Relaxed structures from a DFT study of interstitial O near the interface of SiO2 on Si(001) (model 3)

They can include metastable forms and reference structures, such as a clean host or a free molecule. Learned potentials proposed many of the starting structures, and made any amorphous part.

A periodic cell (H6O70Si133, charge -2), relaxed in r2SCAN:
209
Lattice="10.8886 0 0 0 10.8886 0 0.5359 0.1607 30.0152" pbc="T T T"
O 2.813 8.193 0.137
O 8.324 2.705 0.236
Si 4.39 4.114 0.631
Si 1.655 7.104 0.6
Si 3.935 9.315 0.62
Si 1.283 1.299 0.711
Si 9.142 9.104 0.739
Si 7.248 1.567 0.768
Si 9.432 3.78 0.833
Si 7.454 7.384 0.766
Si 2.814 5.414 1.849
Si 5.578 8.213 1.943
Si 2.831 0.04 1.957
Si 5.675 2.778 2.048
Si 8.324 5.524 1.968
Si 0.093 8.212 1.964
Si 8.299 10.848 2.092
Si 0.045 2.626 2.176
Si 4.229 1.389 3.325
Si 1.49 4.091 3.329
Si 4.224 6.765 3.263
Si 1.461 9.573 3.342
Si 6.985 4.166 3.398
Si 9.718 6.795 3.377
Si 6.844 9.569 3.412
Si 9.633 1.269 3.517
Si 2.857 8.16 4.634
Si 2.862 2.741 4.698
Si 0.166 5.441 4.743
Si 5.561 5.471 4.727
Si 8.284 8.171 4.697
Si 5.535 0.046 4.768
Si 8.296 2.741 4.76
Si 0.15 10.85 4.817
Si 1.509 1.376 6.098
Si 6.92 1.397 6.118
Si 4.215 4.097 6.086
Si 9.684 4.079 6.103
Si 1.527 6.825 6.07
Si 6.935 6.825 6.09
Si 4.179 9.52 6.068
Si 9.638 9.498 6.119
Si 8.302 5.442 7.44
Si 5.563 8.188 7.445
Si 0.147 2.723 7.468
Si 5.569 2.75 7.47
Si 2.868 5.466 7.453
Si 0.139 8.148 7.45
Si 2.844 10.883 7.453
Si 8.293 10.902 7.461
Si 4.205 1.372 8.799
Si 9.664 1.368 8.836
Si 1.514 4.09 8.809
Si 6.95 4.098 8.832
Si 4.226 6.822 8.837
Si 9.675 6.783 8.804
Si 1.48 9.524 8.822
Si 6.917 9.55 8.818
Si 8.293 8.151 10.13
Si 2.878 2.738 10.175
Si 8.305 2.734 10.208
Si 11.034 5.423 10.169
Si 5.597 5.458 10.197
Si 2.848 8.18 10.2
Si 5.553 10.927 10.17
Si 11.026 10.89 10.192
Si 1.528 1.374 11.531
Si 1.507 6.758 11.545
Si 9.626 9.505 11.495
Si 4.203 9.584 11.549
Si 6.891 1.395 11.556
Si 4.249 4.085 11.564
Si 9.694 4.086 11.572
Si 6.967 6.817 11.555
Si 10.979 8.12 12.826
Si 8.227 10.847 12.829
Si 11.062 2.697 12.902
Si 2.91 5.433 12.936
Si 8.324 5.445 12.938
Si 5.574 8.202 12.856
Si 5.605 2.785 13
Si 2.856 10.936 12.955
Si 9.571 1.331 14.116
Si 1.494 9.411 14.137
Si 1.551 4.043 14.297
Si 9.667 6.824 14.308
Si 4.233 6.917 14.252
Si 6.884 9.538 14.275
Si 4.25 1.407 14.373
Si 7.045 4.102 14.396
Si 10.895 10.724 15.348
Si 11.076 5.441 15.573
Si 5.776 5.734 15.616
Si 2.652 8.015 15.598
Si 8.561 2.768 15.662
Si 8.27 8.199 15.652
Si 5.595 10.905 15.723
Si 3.098 2.942 15.779
O 1.062 0.868 16.052
Si 3.935 9.553 16.782
Si 7.341 1.192 16.882
Si 4.252 4.63 16.882
Si 9.438 9.754 16.912
Si 10.51 3.832 17.213
Si 6.894 7.119 17.234
Si 0.932 1.927 17.269
O 2.506 2.392 17.25
Si 1.526 5.926 17.424
O 8.383 10.907 17.428
O 3.149 5.668 17.509
H 3.091 10.493 17.579
O 5.058 3.963 18.136
O 6.816 1.974 18.243
O 0.854 4.626 18.168
H 9.483 3.728 18.259
O 1.118 7.226 18.346
Si 5.318 8.524 18.315
O 10.02 9.012 18.271
O 0.464 1.049 18.572
Si 6.347 3.375 18.882
O 7.545 4.47 18.972
O 9.537 6.47 18.97
Si 10.62 7.69 19.004
Si 7.967 6.04 19.119
O 5.929 9.804 19.197
O 4.748 7.507 19.508
Si 10.959 1.162 20.12
O 9.353 1.098 20.442
O 5.861 3.086 20.394
O 10.972 8.114 20.539
O 0.65 2.549 20.687
O 7.703 6.36 20.726
Si 5.635 10.376 20.677
O 4.651 0.766 20.783
O 0.714 10.744 20.852
O 3.256 2.95 21.004
Si 4.544 7.657 21.1
Si 4.717 2.322 21.219
O 7.037 10.85 21.314
O 1.578 4.943 21.393
Si 1.771 3.322 21.533
O 3.017 7.259 21.481
O 4.918 9.181 21.528
Si 10.919 9.42 21.476
Si 8.583 0.247 21.59
O 9.35 9.723 21.774
O 5.479 6.66 21.968
Si 6.982 6.113 22.148
Si 2.322 6.052 22.294
O 6.975 4.553 22.63
O 5.197 2.516 22.77
O 0.788 9.139 22.876
O 8.679 1.051 22.992
O 1.529 2.822 23.058
O 3.472 5.233 23.096
O 1.349 6.644 23.441
O 7.657 6.957 23.372
Si 6.189 3.502 23.587
H 1.999 3.256 23.774
Si 0.653 7.989 23.989
O 10.005 7.65 24.254
Si 8.078 1.232 24.465
O 7.181 2.579 24.477
Si 3.917 5.129 24.629
O 5.331 4.369 24.661
Si 8.547 7.189 24.694
O 7.203 10.804 24.896
O 2.745 4.23 25.314
O 4.044 6.587 25.308
O 1.305 8.488 25.37
O 9.327 1.442 25.479
O 8.66 5.79 25.528
O 7.964 8.365 25.661
O 5.449 8.835 25.709
H 2.765 10.525 25.768
Si 6.897 9.562 25.899
O 0.758 2.694 26.15
Si 4.558 7.661 26.405
Si 2.125 9.386 26.433
Si 10.155 2.225 26.615
Si 2.037 3.571 26.603
O 9.349 3.592 26.978
Si 8.957 5.17 26.991
O 3.273 8.402 27.062
O 3.123 2.613 27.318
O 5.299 4.143 27.413
O 6.939 10.19 27.402
O 5.423 6.824 27.503
O 1.636 4.774 27.596
O 1.119 9.956 27.569
O 5.37 1.436 27.734
O 10.185 6.014 27.666
O 10.347 1.168 27.837
O 7.611 5.336 27.866
Si 4.57 2.813 28.007
Si 6.022 5.436 28.098
Si 6.158 0.223 28.482
Si 0.574 5.526 28.55
Si 11.023 10.765 28.567
O 9.917 9.739 29.171
O 1.368 6.73 29.279
H 7.701 7.309 29.346
O 5.11 10.173 29.286
O 7.216 0.926 29.472
O 4.413 3.109 29.591
O 10.897 4.45 29.604
H 2.338 2.397 29.726
O 5.737 5.365 29.697
O 0.939 0.362 29.876

A periodic cell (H6O70Si133, charge -2), relaxed in r2SCAN:
209
Lattice="10.8886 0 0 0 10.8886 0 0.5359 0.1607 30.0152" pbc="T T T"
O 2.817 8.203 0.141
O 8.323 2.715 0.248
Si 4.406 4.116 0.64
Si 1.66 7.116 0.609
Si 3.935 9.328 0.623
Si 1.287 1.314 0.716
Si 9.15 9.112 0.748
Si 7.252 1.575 0.784
Si 9.43 3.788 0.847
Si 7.462 7.391 0.771
Si 2.824 5.421 1.846
Si 5.584 8.223 1.94
Si 2.832 0.049 1.961
Si 8.328 5.533 1.978
Si 0.101 8.223 1.975
Si 5.682 2.784 2.063
Si 8.309 10.855 2.099
Si 0.05 2.636 2.183
Si 4.234 1.393 3.33
Si 1.5 4.1 3.328
Si 4.232 6.772 3.26
Si 1.468 9.583 3.349
Si 6.991 4.174 3.408
Si 9.727 6.801 3.383
Si 6.852 9.574 3.412
Si 9.641 1.275 3.522
Si 2.867 8.165 4.633
Si 2.869 2.748 4.696
Si 0.179 5.447 4.744
Si 5.567 5.481 4.728
Si 8.292 8.177 4.697
Si 5.544 0.05 4.768
Si 8.304 2.746 4.763
Si 0.159 10.861 4.823
Si 1.519 1.389 6.1
Si 6.93 1.399 6.116
Si 4.223 4.101 6.081
Si 9.695 4.083 6.098
Si 1.541 6.829 6.07
Si 6.945 6.83 6.089
Si 4.19 9.522 6.066
Si 9.649 9.502 6.116
Si 8.316 5.445 7.431
Si 0.149 8.151 7.445
Si 5.576 8.192 7.444
Si 2.853 10.887 7.443
Si 0.156 2.736 7.471
Si 5.578 2.754 7.461
Si 2.882 5.47 7.452
Si 8.306 10.905 7.458
Si 4.214 1.374 8.785
Si 9.68 1.366 8.83
Si 1.514 4.113 8.811
Si 6.965 4.096 8.817
Si 4.247 6.819 8.835
Si 9.685 6.784 8.797
Si 1.494 9.526 8.811
Si 6.933 9.551 8.814
Si 2.872 2.738 10.147
Si 8.305 8.142 10.125
Si 8.319 2.735 10.191
Si 5.629 5.456 10.19
Si 11.047 5.455 10.185
Si 2.864 8.181 10.184
Si 5.566 10.931 10.154
Si 11.039 10.883 10.185
Si 1.544 1.367 11.516
Si 6.908 1.392 11.537
Si 4.243 4.086 11.514
Si 9.646 9.485 11.486
Si 4.228 9.572 11.523
Si 9.702 4.089 11.553
Si 1.514 6.813 11.565
Si 6.998 6.808 11.568
Si 5.585 8.191 12.848
Si 8.225 10.806 12.795
Si 11.068 2.7 12.868
Si 5.577 2.773 12.941
Si 2.934 5.452 12.889
Si 11.015 8.192 12.894
Si 2.889 10.92 12.92
Si 8.382 5.454 12.959
Si 9.609 1.262 14.047
Si 1.599 4.036 14.211
Si 4.21 6.937 14.242
Si 1.523 9.526 14.22
Si 4.295 1.343 14.336
Si 6.945 4.151 14.312
Si 6.918 9.492 14.279
Si 9.764 6.807 14.356
Si 8.282 2.571 15.437
Si 10.974 10.896 15.491
Si 3.11 2.886 15.65
Si 0.296 5.38 15.597
Si 5.745 5.774 15.617
Si 2.587 7.975 15.595
Si 8.322 8.162 15.656
Si 5.584 10.811 15.738
O 0.867 1.188 16.242
Si 9.943 3.664 16.562
Si 4.267 4.525 16.795
Si 3.896 9.483 16.797
Si 9.533 9.695 16.899
Si 7.325 1.04 16.962
O 2.528 2.503 17.146
Si 6.906 7.108 17.243
Si 0.868 2.461 17.439
O 3.113 5.451 17.505
H 3.061 10.477 17.54
O 8.431 10.803 17.468
H 9.309 4.297 17.724
Si 1.478 5.413 17.662
O 5.153 3.809 17.962
O 10.201 8.841 18.156
O 6.911 1.883 18.315
Si 5.314 8.503 18.338
O 1.052 4.02 18.372
O 1.086 6.762 18.508
O 0.365 1.469 18.662
Si 6.353 3.293 18.876
O 9.482 6.406 19.035
Si 10.653 7.526 19.009
O 7.525 4.404 19.052
Si 7.916 5.986 19.143
O 5.9 9.798 19.221
O 4.763 7.472 19.528
Si 10.848 1.273 20.177
O 5.729 3.067 20.344
O 9.236 1.134 20.461
O 11.003 8.078 20.501
O 7.618 6.368 20.726
Si 5.571 10.369 20.697
O 0.605 10.75 20.703
O 4.57 0.746 20.781
O 0.481 2.528 21.029
O 3.141 2.91 21.034
Si 4.513 7.636 21.114
Si 4.617 2.305 21.212
Si 10.864 9.424 21.371
O 6.953 10.859 21.371
O 1.504 4.927 21.506
O 2.984 7.221 21.456
O 4.848 9.171 21.533
Si 8.519 0.214 21.584
O 9.275 9.671 21.632
Si 1.707 3.308 21.687
O 5.442 6.676 22.029
Si 6.944 6.111 22.164
Si 2.283 6.066 22.335
O 6.934 4.542 22.608
O 5.14 2.516 22.748
O 0.718 9.204 22.795
O 8.704 0.929 23.026
O 3.44 5.256 23.137
O 1.619 2.841 23.236
O 7.661 6.937 23.375
O 1.341 6.734 23.464
Si 6.156 3.48 23.559
H 2.123 3.31 23.904
Si 0.626 8.092 23.95
O 9.986 7.738 24.258
O 7.17 2.547 24.409
Si 8.075 1.208 24.469
O 5.323 4.344 24.657
Si 3.925 5.137 24.655
Si 8.549 7.204 24.692
O 7.187 10.805 24.939
O 4.08 6.593 25.325
O 1.3 8.65 25.298
O 2.759 4.256 25.369
O 9.314 1.47 25.486
O 8.708 5.805 25.516
O 7.926 8.347 25.676
O 5.421 8.864 25.762
H 2.832 10.592 25.85
Si 6.884 9.561 25.934
O 0.754 2.711 26.193
Si 4.535 7.675 26.435
Si 2.127 9.446 26.431
Si 10.141 2.244 26.629
Si 2.039 3.579 26.642
O 9.335 3.611 26.992
Si 8.963 5.193 26.99
O 3.217 8.391 27.051
O 3.128 2.613 27.344
O 5.296 4.161 27.422
O 6.953 10.183 27.439
O 1.647 4.782 27.637
O 5.387 6.846 27.552
O 1.106 9.99 27.567
O 5.392 1.45 27.732
O 10.19 6.027 27.679
O 7.602 5.382 27.836
O 10.317 1.184 27.851
Si 4.582 2.821 28.014
Si 6.018 5.457 28.108
Si 6.162 0.234 28.495
Si 0.572 5.539 28.571
Si 11.012 10.787 28.573
O 9.92 9.749 29.181
O 1.358 6.749 29.298
O 5.095 10.195 29.289
H 7.719 7.313 29.35
O 7.212 0.933 29.494
O 4.435 3.108 29.601
O 10.892 4.464 29.621
H 2.352 2.416 29.741
O 5.766 5.362 29.711
O 0.934 0.388 29.877

A periodic cell (H6O70Si133), relaxed in r2SCAN:
209
Lattice="10.8886 0 0 0 10.8886 0 0.5359 0.1607 30.0152" pbc="T T T"
O 8.328 2.724 0.247
O 2.815 8.211 0.151
Si 4.393 4.121 0.647
Si 1.657 7.122 0.602
Si 3.939 9.331 0.625
Si 1.293 1.304 0.719
Si 9.146 9.115 0.748
Si 7.256 1.583 0.774
Si 9.44 3.796 0.834
Si 7.455 7.398 0.769
Si 2.813 5.43 1.851
Si 5.581 8.229 1.946
Si 2.843 0.058 1.968
Si 8.329 5.542 1.969
Si 0.097 8.231 1.973
Si 5.684 2.793 2.061
Si 8.306 10.865 2.096
Si 0.051 2.64 2.178
Si 4.234 1.41 3.332
Si 1.489 4.111 3.328
Si 4.222 6.784 3.262
Si 1.463 9.596 3.346
Si 6.989 4.19 3.401
Si 9.719 6.815 3.379
Si 6.845 9.589 3.41
Si 9.634 1.289 3.518
Si 2.858 8.18 4.634
Si 2.862 2.765 4.696
Si 0.167 5.462 4.739
Si 5.562 5.496 4.724
Si 8.285 8.194 4.694
Si 5.539 0.068 4.766
Si 8.298 2.764 4.758
Si 0.151 10.876 4.818
Si 1.505 1.408 6.096
Si 6.921 1.422 6.11
Si 4.214 4.124 6.08
Si 9.683 4.106 6.095
Si 1.525 6.845 6.066
Si 6.933 6.852 6.084
Si 4.179 9.546 6.061
Si 9.636 9.524 6.114
Si 2.867 5.491 7.449
Si 8.304 5.47 7.427
Si 0.138 8.174 7.439
Si 5.563 8.218 7.436
Si 2.841 10.911 7.438
Si 8.292 0.044 7.452
Si 0.143 2.759 7.465
Si 5.569 2.777 7.457
Si 4.198 1.403 8.778
Si 9.657 1.403 8.825
Si 1.504 4.126 8.813
Si 6.951 4.125 8.812
Si 9.673 6.811 8.793
Si 4.223 6.855 8.823
Si 1.479 9.553 8.804
Si 6.914 9.584 8.806
Si 8.293 8.183 10.109
Si 5.54 0.073 10.15
Si 2.87 2.762 10.158
Si 8.295 2.766 10.198
Si 5.601 5.49 10.167
Si 11.032 5.472 10.177
Si 2.847 8.216 10.187
Si 11.025 10.922 10.165
Si 1.524 1.39 11.515
Si 6.861 1.433 11.536
Si 4.237 4.129 11.516
Si 6.964 6.852 11.524
Si 9.625 9.544 11.463
Si 4.195 9.62 11.536
Si 9.684 4.123 11.556
Si 1.501 6.828 11.552
Si 5.586 8.249 12.825
Si 10.976 8.206 12.841
Si 8.186 10.852 12.775
Si 11.066 2.73 12.868
Si 2.917 5.473 12.901
Si 8.325 5.503 12.913
Si 2.862 0.084 12.957
Si 5.542 2.816 12.965
Si 9.579 1.304 14.013
Si 1.601 4.049 14.242
Si 4.29 6.915 14.215
Si 1.444 9.537 14.197
Si 6.947 4.195 14.306
Si 9.671 6.884 14.284
Si 6.902 9.542 14.271
Si 4.218 1.446 14.395
Si 8.351 2.679 15.436
Si 10.847 10.849 15.439
Si 11.157 5.503 15.47
Si 2.837 8.216 15.53
Si 5.77 5.776 15.667
Si 8.275 8.22 15.683
Si 5.607 10.935 15.681
Si 3.061 2.97 15.822
O 0.762 1.222 16.114
Si 9.791 4.062 16.619
Si 7.282 1.202 16.927
Si 4.225 4.657 16.903
Si 1.795 6.611 16.891
Si 4.034 9.66 16.896
Si 9.407 9.791 16.961
O 2.414 2.538 17.324
H 8.838 4.962 17.279
Si 6.931 7.122 17.299
O 2.996 5.629 17.428
Si 0.895 2.008 17.508
O 8.363 10.968 17.465
H 3.103 10.595 17.596
O 10.721 3.217 17.686
O 6.755 2.064 18.208
O 5.045 4.106 18.203
O 1.061 7.25 18.195
O 9.971 9.021 18.301
Si 5.375 8.53 18.404
O 0.582 0.974 18.7
Si 6.312 3.436 18.944
O 9.59 6.457 19.046
Si 10.632 7.705 19.004
O 7.574 4.45 19.089
Si 8.015 6.026 19.207
O 6.002 9.789 19.277
O 4.713 7.517 19.529
Si 11.004 1.119 20.244
O 5.811 3.074 20.417
O 9.392 1.021 20.487
O 11.106 8.127 20.493
O 4.698 0.727 20.833
O 0.65 2.544 20.752
O 7.743 6.386 20.786
Si 5.682 10.341 20.773
O 0.779 10.729 20.989
O 3.241 2.862 21.079
Si 4.538 7.625 21.144
Si 4.72 2.281 21.29
O 1.613 4.905 21.427
O 7.084 10.798 21.407
O 3.017 7.225 21.524
Si 10.987 9.363 21.529
Si 1.778 3.288 21.628
O 4.939 9.139 21.578
Si 8.642 0.166 21.658
O 9.401 9.628 21.77
O 5.485 6.602 21.95
Si 6.993 6.095 22.198
Si 2.351 6.005 22.355
O 7.003 4.527 22.634
O 5.236 2.484 22.814
O 0.829 9.036 22.921
O 8.785 0.962 23.05
O 1.512 2.807 23.144
O 3.519 5.186 23.123
O 7.615 6.95 23.428
O 1.377 6.566 23.51
Si 6.239 3.477 23.618
H 1.983 3.223 23.874
Si 0.656 7.902 24.052
O 9.998 7.567 24.243
Si 8.138 1.195 24.505
O 7.259 2.553 24.462
O 5.383 4.341 24.69
Si 3.963 5.098 24.665
Si 8.539 7.16 24.738
O 7.233 10.787 24.919
O 2.785 4.206 25.343
O 4.088 6.567 25.317
O 1.265 8.411 25.444
O 9.367 1.413 25.532
O 8.631 5.76 25.562
O 8.001 8.359 25.698
O 5.478 8.822 25.719
H 2.73 10.465 25.721
Si 6.922 9.55 25.929
O 0.775 2.708 26.177
Si 4.586 7.651 26.417
Si 2.122 9.347 26.45
Si 2.058 3.573 26.638
Si 10.183 2.223 26.658
O 9.357 3.577 27.014
Si 8.959 5.152 27.026
O 3.294 8.385 27.066
O 3.13 2.608 27.36
O 5.301 4.15 27.44
O 6.954 10.186 27.427
O 5.453 6.825 27.521
O 1.663 4.792 27.613
O 1.15 9.949 27.599
O 5.391 1.445 27.743
O 10.195 6.01 27.669
O 10.393 1.178 27.886
O 7.626 5.319 27.919
Si 4.583 2.813 28.032
Si 6.035 5.437 28.126
Si 6.17 0.23 28.494
Si 0.586 5.539 28.555
Si 11.053 10.758 28.594
O 9.931 9.739 29.183
O 1.366 6.753 29.287
O 5.113 10.189 29.298
H 7.699 7.326 29.351
O 7.225 0.931 29.49
O 4.429 3.103 29.62
O 10.914 4.467 29.617
H 2.335 2.396 29.723
O 5.736 5.378 29.724
O 0.96 0.336 29.918

A periodic cell (H6O70Si133), relaxed in r2SCAN:
209
Lattice="10.8886 0 0 0 10.8886 0 0.5359 0.1607 30.0152" pbc="T T T"
O 2.828 8.187 0.143
O 8.326 2.694 0.233
Si 4.428 4.063 0.615
Si 1.68 7.086 0.588
Si 3.958 9.303 0.605
Si 1.301 1.278 0.706
Si 9.158 9.075 0.744
Si 7.271 1.533 0.751
Si 9.436 3.766 0.826
Si 7.458 7.368 0.762
Si 2.842 5.393 1.822
Si 2.854 0.033 1.949
Si 5.587 8.205 1.939
Si 5.692 2.74 2.046
Si 8.324 5.511 1.962
Si 0.109 8.19 1.961
Si 8.319 10.831 2.088
Si 0.052 2.614 2.164
Si 4.22 6.761 3.248
Si 4.229 1.384 3.325
Si 1.49 4.094 3.305
Si 1.462 9.575 3.327
Si 6.977 4.161 3.386
Si 9.713 6.791 3.369
Si 6.843 9.572 3.4
Si 9.631 1.273 3.51
Si 2.85 8.161 4.621
Si 2.852 2.748 4.68
Si 8.289 2.747 4.75
Si 0.162 5.441 4.727
Si 5.553 5.473 4.711
Si 8.279 8.176 4.682
Si 5.531 0.046 4.759
Si 0.146 10.857 4.802
Si 1.489 1.398 6.082
Si 6.902 1.412 6.102
Si 4.193 4.113 6.068
Si 9.667 4.096 6.09
Si 1.508 6.837 6.055
Si 6.918 6.84 6.07
Si 4.163 9.532 6.053
Si 9.622 9.517 6.099
Si 5.542 2.768 7.446
Si 2.847 5.485 7.438
Si 8.281 5.466 7.421
Si 5.547 8.205 7.427
Si 11.006 8.171 7.428
Si 2.819 10.904 7.426
Si 8.273 10.924 7.441
Si 11.013 2.747 7.458
Si 4.162 1.404 8.771
Si 9.628 1.398 8.818
Si 1.474 4.131 8.804
Si 6.911 4.127 8.801
Si 9.642 6.824 8.783
Si 4.198 6.852 8.815
Si 1.452 9.555 8.797
Si 6.889 9.582 8.796
Si 5.504 0.07 10.134
Si 8.262 8.19 10.112
Si 2.832 2.768 10.155
Si 8.259 2.774 10.177
Si 5.561 5.487 10.172
Si 11 5.49 10.162
Si 2.822 8.219 10.174
Si 10.989 10.918 10.164
Si 1.469 1.409 11.508
Si 6.821 1.443 11.506
Si 4.18 4.138 11.533
Si 9.629 4.157 11.528
Si 1.469 6.843 11.54
Si 6.924 6.858 11.521
Si 9.594 9.546 11.482
Si 4.166 9.621 11.529
Si 10.998 2.778 12.839
Si 5.547 8.242 12.829
Si 8.127 10.87 12.761
Si 2.819 0.099 12.927
Si 2.846 5.493 12.92
Si 8.289 5.525 12.92
Si 10.955 8.2 12.859
Si 5.512 2.816 12.953
Si 9.501 1.376 13.982
Si 4.24 6.918 14.23
Si 1.401 9.586 14.19
Si 1.487 4.077 14.258
Si 6.86 4.261 14.31
Si 9.622 6.905 14.315
Si 6.88 9.539 14.259
Si 4.167 1.456 14.361
Si 8.107 2.613 15.408
Si 10.786 10.94 15.374
Si 2.801 8.265 15.515
Si 11.068 5.524 15.568
Si 5.517 10.894 15.626
Si 3.01 3.009 15.746
Si 5.727 5.814 15.717
Si 8.271 8.262 15.695
O 0.694 1.325 16.044
H 9.077 3.352 16.441
Si 7.102 1.14 16.938
Si 4.131 4.675 16.893
Si 1.751 6.69 16.875
Si 4.08 9.579 16.924
Si 9.4 9.904 16.919
O 2.378 2.582 17.262
Si 10.324 4.108 17.251
Si 7.11 6.985 17.275
O 8.288 0.123 17.436
Si 0.815 2.179 17.404
O 2.916 5.669 17.402
H 3.205 10.491 17.722
O 6.504 1.962 18.192
O 4.737 3.944 18.205
O 0.996 7.308 18.163
O 10.199 9.354 18.227
Si 5.553 8.446 18.338
O 0.377 1.233 18.625
O 9.653 4.66 18.585
O 7.251 4.44 18.791
Si 6.084 3.377 18.897
Si 10.663 7.983 18.986
Si 8.379 5.683 19.09
O 9.391 7.051 19.119
O 6.082 9.767 19.199
O 4.852 7.458 19.447
Si 10.955 1.333 20.215
O 5.701 3.038 20.417
O 0.424 8.392 20.415
O 9.364 1.213 20.514
O 0.626 2.764 20.662
O 8.115 5.752 20.743
Si 5.767 10.302 20.708
O 4.696 0.623 20.816
O 0.803 10.983 20.96
Si 4.794 7.525 21.068
O 3.189 2.728 21.201
Si 4.689 2.172 21.32
O 1.773 4.99 21.349
O 7.129 10.877 21.325
O 3.27 7.224 21.506
O 5.208 9.025 21.538
Si 11.081 9.57 21.485
Si 8.664 0.266 21.638
Si 1.768 3.379 21.618
O 5.78 6.44 21.724
O 9.478 9.756 21.684
Si 7.232 5.811 22.083
Si 2.494 6.069 22.309
O 7.057 4.321 22.711
O 5.252 2.334 22.835
O 0.878 9.206 22.892
O 8.774 0.988 23.07
O 1.326 2.993 23.12
O 3.591 5.202 23.127
O 7.836 6.756 23.275
O 1.484 6.707 23.388
Si 6.225 3.329 23.673
H 1.825 3.327 23.873
Si 0.737 8.012 23.972
O 10.093 7.632 24.21
Si 8.147 1.119 24.544
O 7.196 2.421 24.592
Si 8.653 7.076 24.631
O 5.351 4.215 24.712
Si 3.976 5.042 24.674
O 7.296 10.663 24.902
O 2.747 4.188 25.316
O 4.123 6.49 25.361
O 1.366 8.493 25.367
O 8.796 5.691 25.481
O 9.388 1.339 25.557
O 7.986 8.211 25.602
O 5.489 8.755 25.734
H 2.853 10.495 25.836
Si 6.96 9.433 25.905
O 0.811 2.632 26.182
Si 4.602 7.591 26.446
Si 2.186 9.35 26.464
Si 2.089 3.511 26.627
Si 10.211 2.168 26.664
O 9.401 3.534 27.009
Si 9.033 5.117 26.972
O 3.306 8.328 27.083
O 3.205 2.558 27.297
O 5.382 4.091 27.427
O 7.004 10.088 27.406
O 1.706 4.698 27.648
O 10.261 5.969 27.637
O 5.463 6.779 27.564
O 1.17 9.908 27.599
O 5.452 1.381 27.716
O 7.681 5.33 27.83
O 10.416 1.142 27.908
Si 4.646 2.755 27.995
Si 6.098 5.389 28.108
Si 6.221 0.155 28.46
Si 0.626 5.488 28.549
Si 11.074 10.713 28.597
O 9.949 9.695 29.181
O 1.405 6.709 29.271
H 7.704 7.299 29.343
O 5.147 10.137 29.273
O 7.268 0.861 29.468
O 4.456 3.052 29.582
O 10.916 4.449 29.623
H 2.333 2.366 29.698
O 5.831 5.292 29.713
O 0.979 0.286 29.927
